Within r²SCAN, tetragonal Ni2Co2RuSi10 [No. 107] is found to have a density of states N(E) averaged over approximately EF ± 0.4 eV of 0.264 states/eV per atom.